Calculations on Si2Cl6* → SiCl2SiCl3* + Cl* on the Si-terminated CoSi2(111) surface with 0.7 iPr-DAD/nm² preadsorbed (1.49 nm² cell, iPr-dad: 1,4-diisopropyl-1,4-diazabutadiene) with harmonic transition-state theory on RPBE//rev-vdW-DF2 (remark: may be too fast, as any rise to the separated fragments isn't counted; the reactant is unbound in this method, so this means little) yield a log10 of the forward rate constant in s⁻¹ (200 °C) of -5.0, a log10 of the forward rate constant in s⁻¹ (300 °C) of -2.0 and a log10 of the forward rate constant in s⁻¹ (400 °C) of 0.0.
With CCSD(T)//ωB97X-D3(BJ), we obtain for the gas-phase reaction Al(NH2)Cl2 + NH3 → Al(NH2)2Cl + HCl a reaction enthalpy at 298 K of 64.4 kJ/mol.
With optB88-vdW//rev-vdW-DF2, we obtain for the reaction CHOH* → COH* + H* on Al/Ru-terminated RuAl(110) (remark: not checked against measurements) a reaction energy (each species adsorbed separately) of -0.61 eV.
With harmonic transition-state theory on RPBE//rev-vdW-DF2, we obtain for the reaction Rh(C2H4)2(Cp)* → Rh(C2H4)(Cp)* + C2H4* on Rh(211) precovered with 11.2 H per nm² (1.78 nm² surface supercell) (remark: an adsorbate's ring lies on the surface, and has nearly left its metal; an adsorbed state may be short-lived; may be too fast, as any rise to the separated fragments isn't counted; further bonds break past the saddle; the reactant is unbound in this method, so this means little) a log10 of the forward rate constant in s⁻¹ (200 °C) of 12.8, a log10 of the forward rate constant in s⁻¹ (300 °C) of 12.8 and a log10 of the forward rate constant in s⁻¹ (400 °C) of 12.8.
Calculations on an N atom (bonded to 3 Si at 1.68 to 1.72 Å; 3.4 Å from the defect's centre; 3.8 Å into the amorphous Si3N4 from the other interface) at interstitial H (charge +1; 4.2 Å into the amorphous Si3N4 from the interface) in a stack of (001)Si/Si3N4 structure with hybrid DFT (HSE06) (remark: one small model of the interface) yield an intrinsic-atomic-orbital (IAO) charge of N (ground state) of -1.15 e.
With hybrid DFT (HSE06), we obtain for a substitutional Ag impurity at the Dy site in cubic Dy2O3 (Wyckoff 8a site, 6-fold coordinated by O, mean neighbour distance 2.28 Å) an emission width at 300 K (electron capture at charge -1) of 0.70 eV.
Calculations on SiH2I2 adsorbed on Ni/Si-terminated NiSi(111) precovered with 1.9 acac per nm² (1.54 nm² cell, acac: acetylacetonate) with rev-vdW-DF2 yield a longest I-Si bond length within the adsorbate of 2.48 Å and a Si-H bond length within the adsorbate of 1.48 Å.
Calculations on the reactant complex of the gas-phase ligand exchange RhCl(CO)2 + GeH4 → RhH(CO)2 + GeH3Cl (singlet) with ωB97X-D3(BJ) yield an entropy at 298 K and 1 bar relative to the separated reactants of -135.3 J/(mol K), a Rh-Ge distance (additional bond between the two reactants) of 2.61 Å, a Rh-Ge Mayer bond order (additional bond between the two reactants) of 0.42 and a total Hirshfeld charge on the first reactant's atoms of -0.10 e.
With DFT (r2SCAN), we obtain for an In atom (bonded to 5 O; to 4 O without the defect; 3.61 Å from the defect) at interstitial H (charge -1; as a hydroxyl; nearest metals In at 2.6 Å, In at 2.7 Å, In at 2.8 Å, In at 3.5 Å and In at 3.6 Å) in a-In2O3 (remark: not checked against measurements; a learned potential made the glass; the structure isn't a minimum in HSE06; it may ionize in a larger cell; metals trap two of the electrons, and in HSE06 such forms are almost never as stable as charge +1; includes a lasting rearrangement of the glass; without the cell's charged background, about 0.2 eV higher per unit of positive charge; with the core hole its sign may differ) an initial-state In 1s binding-energy shift (relative to its element's mean in the defect-free film) of 0.37 eV and an initial-state In 1s binding-energy shift (relative to the same atom without the defect) of 0.03 eV.
Calculations on a vanadium-for-Al substitution in sapphire (Al2O3) (charge state +2) with DFT (r2SCAN) yield an on-site force constant of V (softest direction) of 28.7 eV/Å², an on-site force constant of V (intermediate direction) of 35.3 eV/Å² and an on-site force constant of V (stiffest direction) of 35.3 eV/Å².
Calculations on an O atom (bonded to 3 Zn at 1.90 to 1.96 Å) in amorphous In-Zn oxide (In:Zn = 1:3) (defect-free, quenched sample 6) with r2SCAN with semicore states (remark: such values missed their lab check; a learned potential made the glass) yield a quadrupole coupling C_Q of ¹⁷O of -1.90 MHz.
With rev-vdW-DF2, we obtain for an ordered monolayer of the phosphonic acid C12H24F3O3P (R-PO(OH)2 → RPO3H* + H*, R = 12,12,12-trifluorododecyl, H* on a surface anion) on bare rutile SnO2(110) (2.33 molecules per nm², 1 per cell) (remark: this kind of calculation missed its lab check; sensitive to the slab's thickness; such changes were mostly too negative; protons moved, so the layer isn't quite the equation's product) a change in work function on coating (the step in the vacuum level, with no band bending) of -0.90 eV.
Calculations on a recoiling Al atom in AlAs [F-43m] (bonded to 4 As, 144-atom cell at 0 K, kicked along [-1 1 0.2], 43° from pointing at a bonded neighbour, on a line that passes 0.6 Å from the Al atom 4.0 Å ahead, one trajectory after a recoil of 10.9 eV) with RPBE on r2SCAN geometries (remark: not checked against measurements) yield an energy stored in the relaxed damage of 4.71 eV.
Calculations on H-covered ZrN(100) at a coverage of 9.5 H atoms/nm², starting from the clean surface (surface unit cell of 0.84 nm²) with r2SCAN+rVV10 (remark: from a provisional projection) yield a mean H-Zr ICOHP (added H bonded to 2 Zr) of -2.08 eV and a mean H-Zr bond order ICOBI (added H bonded to 2 Zr) of 0.40.
With hybrid DFT (HSE06), we obtain for the complex formed by a Si-for-Sb substitution and a vacant Sb site (Si_{Sb}–Va_{Sb}) in zinc-blende GaSb [#216] (minimum-energy configuration at every charge state) (remark: not checked against measurements) a change in formation energy at a hydrostatic volume change of -1.5% (charge 0) of -149 meV, a change in formation energy at a hydrostatic volume change of +1.5% (charge 0) of 128 meV, a change in formation energy at -2% biaxial strain in the (001) plane in the most favourable orientation (charge 0) of -407 meV, a change in formation energy at +2% biaxial strain in the (001) plane in the most favourable orientation (charge 0) of 95 meV, a change in formation energy at -1% strain under uniaxial stress along [110] in the most favourable orientation (charge 0) of -154 meV and a change in formation energy at +1% strain under uniaxial stress along [110] in the most favourable orientation (charge 0) of 13 meV.
With rev-vdW-DF2, we obtain for the band of the torsion of CH3 bonded to three Ru (mixed with the rock of CH3 bonded to three Ru; 3 modes per cell) at the reacting site after the step AlMe2* → AlMe* + Me* (earlier: AlMe3 monomer dissociates at its bond to Me) on bare Ru(0001) (1.0 nm² cell) (remark: such values missed their lab check in r2SCAN+rVV10; one Me had left the Al atom beforehand, which the equation doesn't show; the product may have lower forms) a harmonic wavenumber (intensity-weighted mean) of 466 cm-1.
With r2SCAN + SOC + a Boltzmann size-effect model, we obtain for Ni2AuSn4 [#166] (no grain boundaries, completely diffuse surface scattering, orientation average) (remark: not checked against measurements; its bulk resistivity comes from a calculation that missed its lab check) a thin-film resistivity at 295 K (5 nm thick) of 28.0 μΩ cm, a thin-film resistivity at 295 K (10 nm thick) of 20.3 μΩ cm, a thin-film resistivity at 295 K (20 nm thick) of 16.1 μΩ cm and a thin-film resistivity at 295 K (50 nm thick) of 13.6 μΩ cm.
Calculations on the aqueous cleavage of the Si-H bond of Si(OSiH3)(SiH3)2-H (a cluster model of silicon's native oxide) by F⁻ with NH4⁺ (3 more waters included explicitly, 1 mol dm⁻³ etchant with its components already associated, proceeds associatively) with ωB97M-V/C-PCM//B3LYP-D4 (remark: this method missed its lab check; the change with temperature is unreliable) yield a log10 of the Eyring rate per bond in s⁻¹ (80 °C, 1 mol/L of preassociated etchant) of 0.1.
With DFT (r2SCAN), we obtain for substitutional Ta on Ti sites at the (113) twin boundary of C54-TiSi2 (substituting on the most compressed Ti site, one solute atom per 0.72 nm², with a the shortest axis and c the longest) (remark: not checked against measurements) a segregation energy from a substitutional site in bulk TiSi2 (negative if bound) of 0.17 eV.
With hybrid DFT (HSE06), we obtain for Ti on W's site in free-standing monolayer 2H-WTe2 (remark: such values missed their lab check) a transition level above valence band (-1/-2) of 1.31 eV, a transition level below conduction band (-1/-2) of 0.22 eV and a transition level relative to the vacuum level (-1/-2) of -3.69 eV.
With r2SCAN+rVV10, we obtain for the etch step (*Ge)GeHF2 → *GeF + GeHF(g) (GeHF leaving) on Ge(111), with one H on each top Ge atom (1.25 nm² cell) (remark: this method missed its lab check on desorption) a reaction energy (to the separated products) of 2.01 eV.
Calculations on Hf randomly substituted for Ir in Ir [#225] (2.9 defects per 100 lattice sites, static lattice, directionally averaged) with PBEsol + Kubo-Greenwood (remark: spin-orbit coupling, which is left out, would probably raise it) yield a residual resistivity of 9.1 μΩ cm and a residual resistivity per defect concentration of 3.2 μΩ cm per % of sites.
With HSE06-D3(BJ)//r2SCAN+rVV10, we obtain for the etch step (*N)2(*NH)Si(OH) + HF(g) + NH3(g) → (*N)2SiF(OH)···*NH2 + NH3(g) (HF adding across the Si-N back bond (to *NH), with NH3 as the proton's relay) on β-Si3N4(0001) (OH: 6.0 nm⁻², NH: 6.0 nm⁻²) (1.50 nm² supercell) (remark: r2SCAN+rVV10 missed its lab check on barriers; a higher saddle may lie on the way; a lower path may exist; the saddle covers only a later part of the step; the saddle covers only part of the step; the surface is metastable, as it has a lower form) a reverse barrier (from an intermediate) of 0.87 eV.
With rev-vdW-DF2, we obtain for the reaction SiO* → O* + Si* on Si-terminated Mo3Si(110) precovered with 17.7 Si per nm² (1.35 nm² surface supercell) (remark: not checked against measurements; the surface itself rearranges; the search may have missed a lower arrangement of the layer) a reaction energy (each species adsorbed separately) of -0.20 eV.
With HSE06 on r2SCAN+rVV10 geometries, we obtain for calcium and germanium co-doped AlN, hexagonal BN-like polymorph with planarity enforced, 4.17% and 4.17% of cation sites respectively (cell and ions relaxed to zero stress, single Al44Ca2Ge2N48 SQS cell) (remark: not checked against measurements) an energy relative to the wurtzite phase of 241.0 meV per formula unit.
Calculations on the complex formed by an Al-for-Hf substitution and interstitial Cu (Al_{Hf}–Cu_{i}) in baddeleyite-type HfO2 (minimum-energy configuration at every charge state) with DD-r2SCAN (remark: not checked against measurements) yield a lowest principal value of the elastic dipole (positive if it expands the crystal) (charge 0) of -7.0 eV, a middle principal value of the elastic dipole (positive if it expands the crystal) (charge 0) of 1.7 eV and a highest principal value of the elastic dipole (positive if it expands the crystal) (charge 0) of 6.6 eV.
With DFT (r2SCAN), we obtain for palladium at the coincidence-lattice interface of molybdenum (110) with the tantalum-terminated (0001) face of WC-type TaN (1 solute per 1.05 nm², 15:14 surface unit cell match, twist angle 0.4°, TaN strain 1.4% and -0.7%) (remark: not checked against measurements; an idealized interface, with no sites tried inside the TaN; the host has moments that may be an artifact) a free-surface segregation energy from a substitutional site in bulk Mo (negative if bound) (solute on the Mo fracture surface) of -1.29 eV.
With rev-vdW-DF2//r2SCAN+rVV10, we obtain for SiH2Cl2 on the AlN(0001) surface with three F atoms per four top-layer Al (coverage 1.00 per nm², reacted: split into SiH2Cl (on Al and F) and Cl (on Al), 1 Si-Cl bond opened) (remark: not checked against measurements; the slab has an unscreened polarization field; other products may be lower) a reactive adsorption energy from the gas (negative if exothermic) of -1.64 eV.
With DFT (r2SCAN), we obtain for a Zn atom (bonded to 5 O; to 4 O without the defect; 3.97 Å from the defect) at an O vacancy holding two H (charge 0; as two H on metals; the missing O was bonded to 4 In; nearest metals In at 2.2 Å, In at 2.3 Å, In at 2.4 Å, In at 2.8 Å and Zn at 3.0 Å) in amorphous phase of In-Ga-Zn-O with 2:1:3 cation stoichiometry (remark: not checked against measurements; a learned potential made the glass; with the core hole its sign may differ) an initial-state Zn 1s binding-energy shift (relative to its element's mean in the defect-free film) of -0.08 eV and an initial-state Zn 1s binding-energy shift (relative to the same atom without the defect) of 0.25 eV.
With DFT (r2SCAN), we obtain for the complex formed by a C-for-As substitution and a Se-for-As substitution (C_{As}–Se_{As}) in zinc-blende GaAs [#216] (charge state 0) (remark: such values missed their lab check, which had only other elements; one k-point can split like atoms by about 0.3 eV) an initial-state Ga 2p binding-energy shift from the perfect crystal (mean over 2 atoms 6.4 Å from the defect's centre) of -0.12 eV.
With DFT (r2SCAN), we obtain for an O atom (bonded to 2 Ga and 1 Zn; 2.76 Å from the defect) at interstitial H (charge -1; as a hydroxyl; nearest metals Zn at 2.4 Å, Ga at 2.6 Å, Zn at 2.6 Å, Ga at 2.6 Å and Zn at 3.0 Å) in amorphous gallium zinc oxide with an atomic Ga:Zn ratio of 1:2 (remark: such values missed their lab check; a learned potential made the glass; metals trap two of the electrons, and in HSE06 such forms are almost never as stable as charge +1) a quadrupole coupling C_Q of ¹⁷O of 5.77 MHz and a field-gradient asymmetry η of 0.48.
With r2SCAN+rVV10, we obtain for a bilayer of α-In2Se3-type In2S3 (fourfold side down) on α-In2Se3-type In2S3 (fourfold side up) with its upper layer shifted 5/12 of the cell's long diagonal from AcBbA AbBcA stacking (at +2% biaxial strain, sites lettered from the bottom, anions in capitals, AcBbA BcCaB is at 1/3) (remark: not checked against measurements; a layer's own planes slip at some shifts, so it may keep its form only by symmetry) an energy relative to AcBbA BcCaB stacking of 11.89 meV per unit cell, an interlayer spacing between the facing atomic planes of 3.045 Å and an electrostatic potential step (vacuum above minus below) of 27.7 mV.